{"formula": "Lu₂Cd₃Sn₃", "sg": "Fmmm, No. 69", "case": "wavelength: 633, thickness: 10", "xc": "r²SCAN", "b*": 4, "CIELAB chroma C*ab": 4, "solar-weighted absorptance of a planar surface [%]": 29, "luminous transmittance in daylight (10 nm film) [%]": 19, "hyperbolic bandwidth [eV]": 0.00, "reflectivity difference ΔR between polarisations at λ = 633 nm [points]": 7}
{"formula": "Li3PdGa", "sg": "R3m", "case": "wavelength: 633, thickness: 10", "xc": "GGA-PBEsol", "b*": 15, "CIELAB chroma C*ab": 15, "solar-weighted absorptance of a planar surface [%]": 26, "luminous transmittance in daylight (10 nm film) [%]": 45, "hyperbolic bandwidth [eV]": 0.00, "reflectivity difference ΔR between polarisations at λ = 633 nm [points]": 18}